PET-OMat-S (machine-learned potential) gives Ta12SnRh3 in Fm-3 a heat of formation of -0.26 eV/atom.
PET-OMat-S+D3(BJ) (machine-learned potential) gives TeAsI in C2/m a heat of formation of -0.26 eV/atom.
MACE-MPA-0 (machine-learned potential) predicts that CrCuNi2 in F222 has a heat of formation of 0.10 eV/atom.
r²SCAN gives Y2Hf2Rh3 in R-3m a heat of formation of -0.85 eV/atom.
GGA-PBEsol predicts that LiTiPb2O6 in I4/m has a heat of formation of -1.61 eV/atom.
TPSS predicts that Nb2W5 in R-3m (remark: doubtful: it includes the strain energy of another functional's geometry) has a heat of formation of -0.04 eV/atom.
r²SCAN predicts that Nb2Sn3Se10 in C2/m (remark: doubtful: it includes the strain energy of another functional's geometry) has a heat of formation of -0.60 eV/atom.
WC predicts that BiBr2I in P63/mmc (remark: doubtful: it includes the strain energy of another functional's geometry) has a heat of formation of -0.32 eV/atom.
r²SCAN predicts that ZrPd3Te2Se6 in P1 has a heat of formation of -0.56 eV/atom.
r²SCAN gives Pd2Ge3 in P63/mmc a heat of formation of -0.22 eV/atom.
MS-PBEl gives CaAs in P63/mmc (started as NiAs type) a heat of formation of -0.79 eV/atom.
OFR2 predicts that Y4AlIn3O12 in P-1 (remark: doubtful: it includes the strain energy of another functional's geometry) has a heat of formation of -2.84 eV/atom.
PET-MAD-S 1.6+D3(BJ) (machine-learned potential) gives MgHgCdS3 in P3m1 a heat of formation of -0.94 eV/atom.
r2SCAN+D3(BJ) gives Pt2PdSe6 in P-31m (P-31m order with 33% unlike pairs) a heat of formation of -0.40 eV/atom.
HSE predicts that Nb2TaSiGe5 in C2 has a heat of formation of -0.40 eV/atom.
DFT-LDA predicts that Ru2RhAl in P4/mmm has a heat of formation of -0.10 eV/atom.
r²SCAN predicts that Mg2Pb2Zn3S7 in Cm has a heat of formation of -0.98 eV/atom.
WC gives SrPd2In in R-3m (remark: doubtful: it includes the strain energy of another functional's geometry) a heat of formation of -0.64 eV/atom.
WC predicts that VPt in Pm-3m has a heat of formation of -0.20 eV/atom.
optB88-vdW predicts that BaIrPbO6 in P312 (remark: doubtful: it includes the strain energy of another functional's geometry) has a heat of formation of -1.49 eV/atom.
GGA-PBEsol predicts that Ba5Bi4 in Cmce has a heat of formation of -0.98 eV/atom.
r²SCAN gives MgYRh2Sn2 in P-3m1 a heat of formation of -0.72 eV/atom.
HSE predicts that BaCa2AlO4F in I4/mcm has a heat of formation of -3.24 eV/atom.
DFT-LDA gives ordered TiSi0.5Ge0.5 in C2/m (remark: doubtful: it includes the strain energy of another functional's geometry) a heat of formation of -0.57 eV/atom.